DFT results

Ba3Al4O9 (barium aluminum oxide) [P-1, triclinic] / r²SCAN / vibrational Helmholtz free energy at 50 K 72 meV per atom / vibrational Helmholtz free energy at 100 K 70 meV per atom / vibrational Helmholtz free energy at 200 K 59 meV per atom / vibrational Helmholtz free energy at 298 K 42 meV per atom / vibrational Helmholtz free energy at 600 K -47 meV per atom / vibrational Helmholtz free energy at 1000 K -219 meV per atom
V3AsTe3 [P6_3/m, hexagonal] / r²SCAN / r.m.s. amplitude of thermal vibration of V along the c-axis at T = 298 K 0.087 Å / √⟨u_⊥c²⟩ of V at 298 K 0.080 Å / r.m.s. amplitude of thermal vibration of As along the c-axis at T = 298 K 0.063 Å / √⟨u_⊥c²⟩ of As at 298 K 0.092 Å / r.m.s. amplitude of thermal vibration of Te along the c-axis at T = 298 K 0.081 Å / √⟨u_⊥c²⟩ of Te at 298 K 0.085 Å
Sc2Se3 (scandium selenide) [P2_1/m, monoclinic] / r2SCAN+rVV10 / averaged Sc self-IFC 128 N/m / averaged Se self-IFC 108 N/m
GaS [R3m] / r2SCAN+rVV10 and r2SCAN / elastic tensor component C11 125 GPa / elastic tensor component C12 32.8 GPa / elastic tensor component C13 10.7 GPa / elastic tensor component C33 34.5 GPa / elastic tensor component C44 10.4 GPa / elastic tensor component C14 2.8 GPa
Zn2SiO4 phase II, at 600 K / r²SCAN / ω at 50% κ_ph accumulation (100 nm grains) 73 cm^-1 / ω at 90% κ_ph accumulation (100 nm grains) 191 cm^-1
Zr5Ga3O (zirconium gallium oxide) [P6_3/mcm, hexagonal] / r²SCAN / superconducting transition temperature for μ* = 0.10 7.3 K / superconducting transition temperature for μ* = 0.16 4.4 K
Cu2InAlSe2S2 [C2] / r²SCAN / dominant Raman mode frequency 207 cm^-1 / area percentage of the strongest Raman peak 34 / Raman scattering efficiency S of the strongest mode 5700 ×10⁻⁹ per cm per sr / total Raman scattering efficiency S 17000 ×10⁻⁹ per cm per sr / average high-frequency dielectric constant ε_∞ 7.67
Pt2Te3 (platinum telluride) [R-3m, rhombohedral] / PBEsol + spin-orbit coupling / superconducting transition temperature for μ* = 0.10 0.00 K / superconducting transition temperature for μ* = 0.16 0.00 K
CoCl2·H2O [Pna2_1, orthorhombic] / r2SCAN+U+rVV10 and HSE06 / vibrational frequency with the highest IR intensity 3595 cm^-1 / integrated intensity of the strongest infrared absorption band 1458 km/mol / total IR intensity 3884 km/mol / max. polar LO freq. 3648 cm^-1
intermetallic MnFe2Co3 [P4/mmm, tetragonal] / r²SCAN / percent expansion of the a axis for 1% volume expansion 0.33 / axial strain ε_c (%) at a volume strain of 1% 0.35
theta-Al2O3 / r²SCAN / rms vibrational amplitude of aluminum along a single axis at T = 298 K 0.057 Å / rms vibrational amplitude of oxygen along a single axis at T = 298 K 0.064 Å
Cd2Sn2SbP3 [C2], holes / HSE06 + spin-orbit coupling / largest ratio of power factor to scattering time at 300 K 8.4 ×10¹⁰ W/(m K² s) / largest ratio of power factor to scattering time at 600 K 30 ×10¹⁰ W/(m K² s) / largest ratio of power factor to scattering time at 900 K 54 ×10¹⁰ W/(m K² s)
Cu2CdSnTe3Se [Cm], holes / r2SCAN + spin-orbit coupling (remark: The undoped crystal's own electrons and holes change the coefficient by 10 μV/K or more up to 10¹⁹ per cm³ at 300 K, up to 10²⁰ at 600 K and up to 10²⁰ at 900 K, and the second set's often at heavier doping and lower temperature too. Those values, of which some even have their sign reversed, hang on the gap, and on giving electrons and holes the same relaxation time. r2SCAN usually makes a gap too narrow. HSE06 gives these bands a gap of 0.51 eV) / absolute Seebeck coefficient S(T = 600 K) at doping level N = 1e+18 cm⁻³ -49 μV/K / absolute Seebeck coefficient S(T = 600 K) at doping level N = 1e+19 cm⁻³ 13 μV/K / absolute Seebeck coefficient S(T = 600 K) at doping level N = 1e+20 cm⁻³ 166 μV/K / absolute Seebeck coefficient S(T = 600 K) at doping level N = 1e+21 cm⁻³ 80 μV/K
SrSi7P10 [P1] / r²SCAN / largest electro-optic tensor element r_ij 5.81 pm/V / max. electro-optic FOM (n³r) 185 pm/V / maximum electro-optic figure of merit n³r/ε (ε along the field) 10.8 pm/V
BeCN2 [I-4m2, tetragonal], at 300 K / r²SCAN / frequency at which the normalised accumulated lattice thermal conductivity reaches 50% 166 cm^-1 / frequency at which the normalised accumulated lattice thermal conductivity reaches 90% 334 cm^-1
CuP3O8 [C2/m, monoclinic], n-type carriers / r2SCAN + spin-orbit coupling / absolute Seebeck coefficient S(T = 300 K) at doping level N = 1e+18 cm⁻³ -441 μV/K / absolute Seebeck coefficient S(T = 300 K) at doping level N = 1e+19 cm⁻³ -248 μV/K / absolute Seebeck coefficient S(T = 300 K) at doping level N = 1e+20 cm⁻³ -89 μV/K / absolute Seebeck coefficient S(T = 300 K) at doping level N = 1e+21 cm⁻³ -37 μV/K